According to r2SCAN+rVV10, orthorhombic BaAu2SiSe4 (space group I222) has a bulk modulus B of 35 GPa.
At the r2SCAN+U level, trigonal barium cuprate (BaCuO2) (space group P3_121) shows a bulk modulus B of 88 GPa. Measurements on BaCuO2 (Im-3m) find a bulk modulus of 114 GPa.
At the DFT-r2SCAN level, orthorhombic Te2SeO7 (space group Pmn2_1) shows a bulk modulus B of 28 GPa.
According to DFT-r2SCAN, LiBiS2 (space group Fd-3m) has a bulk modulus B of 46 GPa.